Calculations on ordered Hg0.5Zn0.5Se0.25S0.25Te0.5 [P3m1, #156] (ε_[0001] = +3%, uniaxial) with Stillinger-Weber (force field) yield an energy relative to the unstrained cell of 5.366 meV/atom and a uniaxial stress, positive in tension of 2.127 GPa. With WC, we obtain for TaPb2FeO6 [Fm-3m, #225] (+2% equibiaxial strain in (111), other strain components zero) (remark: doubtful) a net moment of 0.50 μB/atom.